First-principles data

Crystal	Symmetry	Functional	Debye temperature (elastic) [K]
TiHfOS	R3m	PBEsol	468.4
V2TaSi6	C222	PBEsol	680.3
IrTa	Cmcm	PET-OMat-S (machine-learned potential)	277.8
SnTiZnMgO6	R3	rigid-ion Morse (force field)	536.0